{"formula": "Si vacancy with 2 N in place of 2 C beside it near the interface of SiO2 on the polar faces of 4H-SiC", "case": "3.2 Å into the 4H-SiC from interface 1, the Si face, (0001), of 4H-SiC against SiO2", "xc": "HSE06", "remark": "one site in one model", "net spin magnetic moment in charge state -2 [μB]": 0.00}